{"formula": "Na2TaNbO6", "sg": "R3", "xc": "WC", "remark": "doubtful: it includes the strain energy of another functional's geometry", "mixing energy relative to NaTaO3 and NaNbO3 in the R3c structure [meV/atom]": 1.881}